DFT results

Calculations on Sr5Cu12HgSi6Se24 (C2) with r2SCANh yield a theoretical electronic band gap of 0.70 eV.